Simulation summary

DFT-r2SCAN gives Sc4Rh2PdGa (space group R-3m) an imaginary dielectric function ε2 (interband only) at 0.5 eV of 81, an imaginary dielectric function ε2 (interband only) at 0.75 eV of 47, an imaginary dielectric function ε2 (interband only) at 1 eV of 22, an imaginary dielectric function ε2 (interband only) at 1.25 eV of 13, an imaginary dielectric function ε2 (interband only) at 1.5 eV of 8.1 and an imaginary dielectric function ε2 (interband only) at 2 eV of 6.5.
DFT-r2SCAN gives HfZr2Cu4Si4 (space group #71) a 450 nm reflectance of 53 %, a 550 nm reflectance of 51 %, a 633 nm reflectance of 49 % and a 650 nm reflectance of 48 %.